First-principles data

## MgOCl in C2/m
MACE-MPA-0+D3(BJ) (machine-learned potential) results
mean atomic volume: 15 Å³/atom

## BeTe in P42/mnm, no. 136, at 4 GPa
LDA results
mean atomic volume: 21 Å³/atom